Simulation summary

PBEsol predicts that a neutral O interstitial (O_i) in Rh2O3(III)-type indium oxide (40-atom cell, O-rich) has a formation energy E_f of 1.68 eV.